Calculated properties

amorphous Si3N4 film surface with NH2 and NH site densities of 4.3 and 4.3 nm⁻², respectively, reaction [C2H2N3]* + Ru(EtCp)2 → EtCp* + [C2H2N3]Ru(EtCp) (Ru(EtCp)2 = bis(ethylcyclopentadienyl)ruthenium) at a full inhibitor layer of 1,2,4-triazole (bound by triazole + NH2* → C2H2N3* + NH3; 3.4 per nm²), supercell area of 1.16 nm² | r²SCAN+rVV10 (remark: not checked against measurements; from a constrained structure, not a true saddle; its edge-sharing tetrahedra may be unusually reactive; one patch of a glass that a learned potential made; the slab has a lower form) | transition-state energy (relative to the separated reactants): 4.14 eV | activation barrier (from the adsorbed state): 5.03 eV
hydroxylated m-ZrO2(-111), bridging OH coverage 4.5 nm⁻², reaction butanal → C4H7O* + H* (as an enolate), supercell area of 1.33 nm² | optB88-vdW//r²SCAN+rVV10 (remark: r2SCAN+rVV10 missed its lab check on barriers) | transition-state energy (relative to the separated reactants): -0.66 eV
amorphous SiO2 with 4.1 OH per nm², reaction [C7H18NO2Si]* + Ru(tmm)(CO)3 → [C7H18NO2Si]Ru(tmm)(CO)2* + CO (Ru(tmm)(CO)3 = tricarbonyl(trimethylenemethane)ruthenium) at a full inhibitor layer of (3-aminopropyl)triethoxysilane (bound by APTES + H* → SiC7H18NO2* + C2H6O; 1.4 per nm²), 1.45 nm² cell | ωB97M-V//r²SCAN+rVV10 (remark: not checked against measurements; an unconfirmed saddle; one patch of a glass that a learned potential made; other bonds change too; the slab has a lower form) | transition-state energy (relative to the separated reactants): 1.05 eV | activation barrier (from the adsorbed state): 1.72 eV
bare Ru(0001), reaction HfCp2Cl2 → Hf(C5H5)2Cl* + Cl* (HfCp2Cl2 = dichlorobis(cyclopentadienyl)hafnium) at a full inhibitor layer of butanethiol (bound by BuSH → C4H9S* + ½ H2; 5.7 per nm²), less one molecule per cell,, 1.57 nm² cell | optB88-vdW//r²SCAN+rVV10 (remark: not checked against measurements; its electronic state is in doubt) | transition-state energy (relative to the separated reactants): 1.61 eV | activation barrier (from the adsorbed state): 2.43 eV | shift of the transition-state energy by the inhibitor (inhibited less uninhibited surface, each at its best site): 3.15 eV
a-Al2O3 (7.2 OH/nm²), reaction O-H* + Si2H6 → O-SiH3* + SiH4, supercell area of 1.11 nm² | HSE06-D3(BJ)//r²SCAN+rVV10 (remark: r2SCAN+rVV10 missed its lab check on barriers; one patch of a glass that a learned potential made; other bonds change too; the slab has a lower form) | transition-state energy (relative to the separated reactants): 0.14 eV
a-HfO2 (6.7 OH/nm²), reaction O-H* + Hf(NMe2)4 → O-Hf(NMe2)3* + HNMe2 (Hf(NMe2)4 = tetrakis(dimethylamido)hafnium) at a full inhibitor layer of ethanol (bound by EtOH + OH* → C2H5O* + H2O; 5.9 per nm²), less one molecule per cell,, supercell area of 1.19 nm² | rev-vdW-DF2//r²SCAN+rVV10 (remark: not checked against measurements; an unconfirmed saddle; one patch of a glass that a learned potential made) | transition-state energy (relative to the separated reactants): 0.41 eV | activation barrier (from the adsorbed state): 1.10 eV | shift of the transition-state energy by the inhibitor (inhibited less uninhibited surface, each at its best site): 2.08 eV
clean Mo(110), reaction MoCl5 → MoCl4* + Cl* at a full inhibitor layer of acetylacetone (enol) (bound by Hacac → C5H7O2* + ½ H2; 3.3 per nm²), supercell area of 1.54 nm² | rev-vdW-DF2//r²SCAN+rVV10 (remark: not checked against measurements; the top may be a constrained point on the way into the layer) | transition-state energy (relative to the separated reactants): -0.35 eV
clean TiN(100) surface, reaction [C2H3O2]* + MoO2Cl2 → Cl* + [C2H3O2]MoO2Cl* at a full inhibitor layer of acetic acid (bound by AcOH → C2H3O2* + ½ H2; 5.6 per nm²), supercell area of 1.78 nm² | rev-vdW-DF2//r²SCAN+rVV10 (remark: not checked against measurements; from a constrained structure, not a true saddle) | transition-state energy (relative to the separated reactants): 0.56 eV
bare Cu(111), reaction HfCp(NMe2)3 → C11H22HfN3* + H* (by C-H scission; HfCp(NMe2)3 = (cyclopentadienyl)tris(dimethylamido)hafnium) at a full inhibitor layer of 1,3-dimethylimidazol-2-ylidene (bound by IMe → C5H7N2* + ½ H2; 3.4 per nm²), less one molecule per cell,, 1.48 nm² cell | rev-vdW-DF2//r²SCAN+rVV10 (remark: not checked against measurements; a higher saddle may lie on the way; an unconfirmed saddle; the inhibitors move aside, over an unknown barrier) | transition-state energy (relative to the separated reactants): 1.02 eV | activation barrier (from the adsorbed state): 1.78 eV | shift of the transition-state energy by the inhibitor (inhibited less uninhibited surface, each at its best site): 1.36 eV
bare W(110), reaction [C2H3O2]* + Hf(MeCp)2Me(OMe) → Me* + [C2H3O2]Hf(MeCp)2(OMe)* (Hf(MeCp)2Me(OMe) = methoxo(methyl)bis(methylcyclopentadienyl)hafnium) at a full inhibitor layer of acetic acid (bound by AcOH → C2H3O2* + ½ H2; 7.4 per nm²), less one molecule per cell,, 1.48 nm² cell | optB88-vdW//r²SCAN+rVV10 (remark: not checked against measurements; from a constrained structure, not a true saddle) | transition-state energy (relative to the separated reactants): 4.29 eV | activation barrier (from the adsorbed state): 5.03 eV
Si32P4O74 model of phosphosilicate glass with one phosphorus atom per eight silicon atoms, reaction Si-O + HBr → Si-Br + H-O of one molecule with one Si-O bond, lowest identified by screening such bonds | PBE0-D3(BJ) on r²SCAN+rVV10 geometries (remark: barely checked against measurements; the glass is a bond-switching model; probably about 0.2 eV too low, to judge by coupled cluster on molecules) | transition-state energy (relative to the free gas and the empty glass): 0.55 eV
Si44N62H26 model of a-SiN:H with 20% hydrogen content, reaction Si-H + H2 → Si-H + H2 of one molecule with one Si-H bond, cleavage of one 1.47 Å bond chosen for a low-lying product, between an attacked Si bonded to 1 H and 3 N and a leaving H bonded to 1 Si | r²SCAN+rVV10 (remark: barely checked against measurements; the glass is a bond-switching model; other bonds change too; probably about 0.2 eV too low, to judge by coupled cluster on molecules) | transition-state energy (relative to the free gas and the empty glass): 2.41 eV | activation barrier (from the molecule's lowest state beside the bond): 2.55 eV